Computed values

InCdMg (P4mm, #99); r2SCAN, from the optical spectrum; plasma frequency of the conduction electrons: 7.92 eV
Y3H2 (P6_3/mmc, #194); r2SCAN+rVV10, from the optical spectrum; plasma frequency of the conduction electrons: 2.79 eV